{"compound": "cubic Li6O(PO4)Br", "space_group": "#216", "method": "r2SCAN", "mean atoms-in-molecules (AIM) charge on Li [e]": 0.90, "mean atoms-in-molecules (AIM) charge on P [e]": 3.86, "mean atoms-in-molecules (AIM) charge on O [e]": -1.67, "mean atoms-in-molecules (AIM) charge on Br [e]": -0.89}
{"compound": "orthorhombic Tb11Pd4In9", "space_group": "#65", "method": "r2SCAN", "mean atoms-in-molecules (AIM) charge on Tb [e]": 1.38, "mean atoms-in-molecules (AIM) charge on Pd [e]": -1.51, "mean atoms-in-molecules (AIM) charge on In [e]": -1.02}
{"compound": "tetragonal Ti2TaIn", "space_group": "#123", "method": "r2SCAN", "mean atoms-in-molecules (AIM) charge on Ti [e]": 0.91, "mean atoms-in-molecules (AIM) charge on Ta [e]": -0.89, "mean atoms-in-molecules (AIM) charge on In [e]": -0.93}
{"compound": "tetragonal AuGaAl", "space_group": "#129", "method": "r2SCAN", "mean atoms-in-molecules (AIM) charge on Au [e]": -2.40, "mean atoms-in-molecules (AIM) charge on Ga [e]": 0.49, "mean atoms-in-molecules (AIM) charge on Al [e]": 1.91}
{"compound": "Nb2Ni3S8", "space_group": "Pbam", "method": "r2SCAN", "mean atoms-in-molecules (AIM) charge on Ni [e]": 0.52, "mean atoms-in-molecules (AIM) charge on Nb [e]": 1.85, "mean atoms-in-molecules (AIM) charge on S [e]": -0.66}
{"compound": "Ca3Ce2HfN6", "space_group": "C2/m", "method": "r2SCAN", "mean atoms-in-molecules (AIM) charge on Ca [e]": 1.45, "mean atoms-in-molecules (AIM) charge on Ce [e]": 1.98, "mean atoms-in-molecules (AIM) charge on Hf [e]": 2.35, "mean atoms-in-molecules (AIM) charge on N [e]": -1.78}
{"compound": "monoclinic AuTa2S6", "space_group": "#12", "method": "r2SCAN+rVV10", "mean atoms-in-molecules (AIM) charge on Au [e]": 0.24, "mean atoms-in-molecules (AIM) charge on Ta [e]": 2.08, "mean atoms-in-molecules (AIM) charge on S [e]": -0.73}
{"compound": "orthorhombic RhCu5Al6", "space_group": "#65", "method": "r2SCAN", "mean atoms-in-molecules (AIM) charge on Rh [e]": -2.96, "mean atoms-in-molecules (AIM) charge on Cu [e]": -1.38, "mean atoms-in-molecules (AIM) charge on Al [e]": 1.64}
{"compound": "CsCdCmSe3", "space_group": "Cmcm", "method": "r2SCAN+rVV10", "mean atoms-in-molecules (AIM) charge on Cs [e]": 0.81, "mean atoms-in-molecules (AIM) charge on Cd [e]": 0.66, "mean net Bader charge per curium atom [e]": 1.77, "mean atoms-in-molecules (AIM) charge on Se [e]": -1.08}
{"compound": "hexagonal LaMg3As3", "space_group": "#194", "method": "r2SCAN+rVV10", "mean atoms-in-molecules (AIM) charge on La [e]": 1.68, "mean atoms-in-molecules (AIM) charge on Mg [e]": 1.60, "mean atoms-in-molecules (AIM) charge on As [e]": -2.16}
{"compound": "orthorhombic AuAs2", "space_group": "#58", "method": "r2SCAN", "mean atoms-in-molecules (AIM) charge on Au [e]": -0.24, "mean atoms-in-molecules (AIM) charge on As [e]": 0.12}
{"compound": "monoclinic RbPO3", "space_group": "#14", "method": "r2SCAN", "mean atoms-in-molecules (AIM) charge on Rb [e]": 0.91, "mean atoms-in-molecules (AIM) charge on P [e]": 3.84, "mean atoms-in-molecules (AIM) charge on O [e]": -1.58}
{"compound": "cubic Sc3Ni6In2", "space_group": "#229", "method": "r2SCAN", "mean atoms-in-molecules (AIM) charge on Sc [e]": 1.42, "mean atoms-in-molecules (AIM) charge on Ni [e]": -0.55, "mean atoms-in-molecules (AIM) charge on In [e]": -0.46}
{"compound": "SrPb2NpO6", "space_group": "R3", "method": "r2SCAN+U", "mean atoms-in-molecules (AIM) charge on Sr [e]": 1.63, "mean atoms-in-molecules (AIM) charge on Pb [e]": 1.38, "mean atoms-in-molecules (AIM) charge on Np [e]": 2.79, "mean atoms-in-molecules (AIM) charge on O [e]": -1.20}
{"compound": "Cs2Hg5", "space_group": "C2/m", "method": "r2SCAN", "mean atoms-in-molecules (AIM) charge on Cs [e]": 0.72, "mean atoms-in-molecules (AIM) charge on Hg [e]": -0.29}
{"compound": "monoclinic La3Ga4Al7", "space_group": "#12", "method": "r2SCAN", "mean atoms-in-molecules (AIM) charge on La [e]": 1.26, "mean atoms-in-molecules (AIM) charge on Ga [e]": -1.53, "mean atoms-in-molecules (AIM) charge on Al [e]": 0.33}
{"compound": "monoclinic KAgHfSeS2", "space_group": "#11", "method": "r2SCAN", "mean atoms-in-molecules (AIM) charge on K [e]": 0.84, "mean atoms-in-molecules (AIM) charge on Ag [e]": 0.20, "mean atoms-in-molecules (AIM) charge on Hf [e]": 2.22, "mean atoms-in-molecules (AIM) charge on Se [e]": -0.87, "mean atoms-in-molecules (AIM) charge on S [e]": -1.19}
{"compound": "orthorhombic AuZn2", "space_group": "#63", "method": "r2SCAN", "mean atoms-in-molecules (AIM) charge on Au [e]": -0.79, "mean atoms-in-molecules (AIM) charge on Zn [e]": 0.39}
{"compound": "monoclinic Sn(OH)Br", "space_group": "#12", "method": "r2SCAN+rVV10", "mean atoms-in-molecules (AIM) charge on Sn [e]": 1.37, "mean atoms-in-molecules (AIM) charge on O [e]": -1.29, "mean atoms-in-molecules (AIM) charge on H [e]": 0.59, "mean atoms-in-molecules (AIM) charge on Br [e]": -0.68}
{"compound": "rhombohedral YAu2Zn", "space_group": "#166", "method": "r2SCAN", "mean atoms-in-molecules (AIM) charge on Y [e]": 1.83, "mean atoms-in-molecules (AIM) charge on Au [e]": -1.09, "mean atoms-in-molecules (AIM) charge on Zn [e]": 0.36}
{"compound": "Cu2AsSe3", "space_group": "Fdd2", "method": "r2SCAN", "mean atoms-in-molecules (AIM) charge on Cu [e]": 0.46, "mean atoms-in-molecules (AIM) charge on As [e]": 0.54, "mean atoms-in-molecules (AIM) charge on Se [e]": -0.49}
{"compound": "tetragonal BaIrSn5", "space_group": "#123", "method": "r2SCAN", "mean atoms-in-molecules (AIM) charge on Ba [e]": 1.11, "mean atoms-in-molecules (AIM) charge on Ir [e]": -1.24, "mean atoms-in-molecules (AIM) charge on Sn [e]": 0.02}
{"compound": "SrCuZn11", "space_group": "C2/m", "method": "r2SCAN", "mean atoms-in-molecules (AIM) charge on Sr [e]": 1.29, "mean atoms-in-molecules (AIM) charge on Cu [e]": -0.31, "mean atoms-in-molecules (AIM) charge on Zn [e]": -0.09}
{"compound": "monoclinic Ba2RhSn2", "space_group": "#12", "method": "r2SCAN", "mean atoms-in-molecules (AIM) charge on Ba [e]": 1.18, "mean atoms-in-molecules (AIM) charge on Rh [e]": -1.08, "mean atoms-in-molecules (AIM) charge on Sn [e]": -0.64}
{"compound": "LaCe2AcN4", "space_group": "P2/m", "method": "r2SCAN", "mean atoms-in-molecules (AIM) charge on La [e]": 1.68, "mean atoms-in-molecules (AIM) charge on Ce [e]": 1.86, "mean atoms-in-molecules (AIM) charge on Ac [e]": 1.78, "mean atoms-in-molecules (AIM) charge on N [e]": -1.80}
{"compound": "monoclinic Ca2BiNiO6", "space_group": "#11", "method": "r2SCAN+U", "mean atoms-in-molecules (AIM) charge on Ca [e]": 1.60, "mean atoms-in-molecules (AIM) charge on Bi [e]": 2.58, "mean atoms-in-molecules (AIM) charge on Ni [e]": 1.45, "mean atoms-in-molecules (AIM) charge on O [e]": -1.21}
{"compound": "orthorhombic CaY5Mg6", "space_group": "#71", "method": "r2SCAN", "mean atoms-in-molecules (AIM) charge on Ca [e]": 1.21, "mean atoms-in-molecules (AIM) charge on Y [e]": 0.97, "mean atoms-in-molecules (AIM) charge on Mg [e]": -1.01}
{"compound": "hexagonal ScZr11", "space_group": "#191", "method": "r2SCAN", "mean atoms-in-molecules (AIM) charge on Sc [e]": 1.28, "mean atoms-in-molecules (AIM) charge on Zr [e]": -0.12}
{"compound": "tetragonal CaMg30SnO32", "space_group": "#123", "method": "r2SCAN", "mean atoms-in-molecules (AIM) charge on Ca [e]": 1.47, "mean atoms-in-molecules (AIM) charge on Mg [e]": 1.74, "mean atoms-in-molecules (AIM) charge on Sn [e]": 1.36, "mean atoms-in-molecules (AIM) charge on O [e]": -1.72}
{"compound": "Y3Rh2Ir", "space_group": "P4/mmm", "method": "r2SCAN", "mean atoms-in-molecules (AIM) charge on Y [e]": 1.64, "mean atoms-in-molecules (AIM) charge on Rh [e]": -1.56, "mean atoms-in-molecules (AIM) charge on Ir [e]": -1.80}
{"compound": "tetragonal Mg2HgZnSe4", "space_group": "#121", "method": "r2SCAN+rVV10", "mean atoms-in-molecules (AIM) charge on Mg [e]": 1.65, "mean atoms-in-molecules (AIM) charge on Hg [e]": 0.44, "mean atoms-in-molecules (AIM) charge on Zn [e]": 0.84, "mean atoms-in-molecules (AIM) charge on Se [e]": -1.14}
{"compound": "Ti3NbSn2N2", "space_group": "P3m1", "method": "r2SCAN", "mean atoms-in-molecules (AIM) charge on Ti [e]": 1.45, "mean atoms-in-molecules (AIM) charge on Nb [e]": 1.13, "mean atoms-in-molecules (AIM) charge on Sn [e]": -0.84, "mean atoms-in-molecules (AIM) charge on N [e]": -1.90}